DFT results

When the reaction O-Ta(NMe2)4* + H → O-Ta(NMe2)3(NMeCH2)* + H2 (hydrogen abstraction by a radical; following O-H* + Ta(NMe2)5 → O-Ta(NMe2)4* + HNMe2; the grafted Ta is bonded to one O of the surface) on low-cristobalite SiO₂(101) with 4.9 single silanol groups per square nanometre (1.63 nm² cell) is calculated with transition-state theory on RPBE//r²SCAN+rVV10 (remark: not checked against measurements), the log10 of the reaction rate per free site in s⁻¹ from the gas at 1 Torr and 200 °C is 5.7, the log10 of the reaction rate per free site in s⁻¹ from the gas at 1 Torr and 300 °C is 5.6 and the log10 of the reaction rate per free site in s⁻¹ from the gas at 1 Torr and 400 °C is 5.6. We ran r2SCAN on the W(C) defect in 3C-SiC (space group F4̄3m, cubic) and found that its Bader charge of the W atom in charge state +4 is 0.05 e and its Bader charge of the W atom in charge state +2 is -0.57 e. We ran PBEsol ΔSCF on r²SCAN+rVV10 geometries on a Cl atom (bonded to Si; accepting an H bond from O; one of 3 alike) of intact adsorbed SiCl4 on amorphous InGaZnO4 with 6.9 OH per nm² (coverage 0.86 per nm²) (remark: not checked against measurements; one small patch, and a learned potential made the glass; the surface is metastable, as it has a lower form; at best metastable, as a reacted form is lower) and found that its ΔBE(Cl 2p3/2) vs. Cl bonded to Si in SiCl₄(g) is -3.01 eV. When the aqueous cleavage of the Sn-O bond of Sn(OH)3-OZn(OH)(H2O)2 (a cluster model of an oxide of In, Ga, Zn or Sn, such as IGZO or ITO) by OH⁻ (3 further explicit waters, etchant at 1 mol/L, hydrolysis) is calculated with ωB97M-V/SMD//B3LYP-D4 (remark: this method missed its lab check; includes the metal's uptake of water; the metal may hold too few waters; forms with a further bridge, which can be much lower, were left out), the electronic energy of the entrance-channel complex relative to the separated-reactant asymptote is -214.6 kJ mol⁻¹, the classical barrier height for Sn–O bond rupture relative to separated reactants is -154.5 kJ mol⁻¹ and the electronic energy ΔE of the product complex referenced to the free reactants is -187.4 kJ mol⁻¹. When a Cl atom (bonded to Mo, and to Si of the surface) of intact adsorbed MoO2Cl2 on adsorbate-free CoSi₂(111) cut to expose an intact Si-Co-Si sandwich layer (coverage 0.91 per nm²) is calculated with PBEsol ΔSCF on r²SCAN+rVV10 geometries (remark: not checked against measurements; partly dissociated, with a bond stretched by over 18%), the Cl 2p3/2 BE shift (after adding the work function of the surface without adsorbates, reference: Cl attached to Mo in MoO₂Cl₂ vapor) is -2.90 eV. When the sublimation Al2(OSiMe3)2Cl4(s) → Al2(OSiMe3)2Cl4(g) (molecular crystal, space group P21/c, 2 formula units per primitive cell) is calculated with r²SCAN+rVV10//rev-vdW-DF2 (remark: the same calculation in rev-vdW-DF2 missed its lab check on differences between like compounds), the energy of sublimation in the static-lattice approximation is 108.6 kJ mol⁻¹ and the enthalpy of sublimation at 298 K is 103.9 kJ mol⁻¹. When interstitial Ir in monoclinic HfO2 (space group P21/c) (net spin 2 μB at charge +5 and 1 μB at charge +4) is calculated with HISS (remark: an unsure charge correction; such values missed their lab check), the ΔE_rel at q = +5, initial geometry q = +4 is 0.96 eV, the electron–phonon coupling strength (Huang–Rhys factor) in charge state +5, from the geometry of charge state +4 is 24, the effective mode energy in charge state +5, one-dimensional +5/+4 configuration coordinate is 33 meV, the ΔE_rel at q = +4, initial geometry q = +5 is 1.02 eV, the electron–phonon coupling strength (Huang–Rhys factor) in charge state +4, from the geometry of charge state +5 is 25 and the effective mode energy in charge state +4, one-dimensional +5/+4 configuration coordinate is 33 meV. When the reaction N2H4* → NH2NH* + H* on Ir(111) precovered with 13.6 F per nm² (1.03 nm² cell) is calculated with harmonic transition-state theory on rev-vdW-DF2 (remark: this method missed its lab check on clean surfaces' barriers), the log10 of the rate constant of the forward reaction in s⁻¹ at 200 °C is -9.6, the log10 of the rate constant of the forward reaction in s⁻¹ at 300 °C is -5.5, the log10 of the rate constant of the forward reaction in s⁻¹ at 400 °C is -2.7 and the 300 °C reverse rate constant per site at unit coverages, log10(k/s⁻¹) is 3.0. We ran rev-vdW-DF2 on the transition state for diffusion of O into the Ni/Si-terminated NiSi(111) surface (axes b < a < c, the most weakly bound atom of an adsorbed layer of 5.2 O atoms/nm² (4 per cell), with the others left on the surface, between its most stable site on the surface and that up to 2.15 Å deep) (remark: the layer reconstructs the surface, and other reconstructions may be lower; the saddle leads to a state with a displaced host atom) and found that its vertical position of O above the clean surface's outermost atoms is -0.02 Å, its O–Si nearest-neighbour distance is 1.77 Å, its O–Ni nearest-neighbour distance is 2.04 Å, its r(O···O) to the closest other O in the layer is 2.37 Å and its O Bader charge is -1.51 e. When the reaction O-H* + Ru(tmm)(CO)3 → O-Ru(CO)3(tmm·H)* (Ru(tmm)(CO)3 = tricarbonyl(trimethylenemethane)ruthenium) on disordered RuO₂ adlayer on Ru(0001) with surface OH coverage of 3.8 per nm² (model of native RuOx on Ru) (1.57 nm² cell) is calculated with r²SCAN+rVV10 (remark: this method missed its lab check on barriers; a lower path may exist; includes a change of the surface's moments; one patch of a glass that a learned potential made; the adsorbed molecule has a nearly broken bond), the E_TS − E_IS, with the adsorbed state as initial state (IS) is 1.05 eV. We ran harmonic transition-state theory on rev-vdW-DF2 on the conversion of adsorbed CCCHCHCC and adsorbed oxygen into adsorbed CCCHCCC and adsorbed OH on Mo(321) (remark: this method missed its lab check on barriers; a much lower path may exist) and found that its log10 of the forward rate constant in s⁻¹ at 200 °C, per site at unit coverages is -7.0, its log10 of the forward rate constant in s⁻¹ at 300 °C, per site at unit coverages is -3.5, its log10 of the forward rate constant in s⁻¹ at 400 °C, per site at unit coverages is -1.0 and its 300 °C reverse rate constant per site at unit coverages, log10(k/s⁻¹) is 3.6. When the band of the scissor of CH2 bonded to C and N (mixed with the antisymmetric deformation of CH3 bonded to C; the higher in wavenumber of 2 such; one mode per cell) at the reacting site after the step Hf(NEtMe)4 → Hf(NEtMe)3* + NEtMe* on adsorbate-free β-Si₃N₄(0001) surface (1.5 nm² cell) is calculated with r²SCAN+rVV10 (remark: not checked against measurements; the product may have lower forms), the IR band intensity per simulation cell (electric field along the surface normal) is 2.5 km/mol. We ran r2SCAN on Ni₂Si (space group Pnma, orthorhombic) (remark: not checked against measurements) and found that its Schottky defect formation energy per formula unit, non-interacting defects is 2.71 eV, its formation energy of a well-separated antisite pair is 3.34 eV, its nickel vacancy-interstitial pair formation energy, defects far apart is 4.20 eV and its silicon vacancy-interstitial pair formation energy, defects far apart is 5.79 eV. When the Os(Ga) defect in wurtzite GaN (net spin 2 μB at charge +3 and 1 μB at charge +2) is calculated with r2SCAN (remark: such values missed their lab check), the spectral width of the emission at T = 0 K (e⁻ capture, initial q = +3) is 0.35 eV. We ran ωB97M-V//ωB97X-D3(BJ) on the gas-phase reaction Al(CH3CH(CH3)O)(CH3)2 + SiH3OSiOSiH3 → Al(Si(CH3)(OSiH3)2)(CH3CH(CH3)O)(CH3) (second reactant: a molecular model of a twofold Si, which is a silylene; surface modeled: silica) and found that its transmission coefficient κ (Eckart tunneling, highest TS, 100 °C) is 1, its transmission coefficient κ (Eckart tunneling, highest TS, 200 °C) is 1, its transmission coefficient κ (Eckart tunneling, highest TS, 300 °C) is 1 and its transmission coefficient κ (Eckart tunneling, highest TS, 400 °C) is 1. When acetylacetone (enol) adsorbed on Si(100)-(2×1), with one Cl on each dimer atom (coverage 0.85 per nm², intact) is calculated with RPA+rSE@PBEsol//r²SCAN+rVV10 (remark: not checked against measurements), the adsorption energy (negative if bound) is -0.38 eV.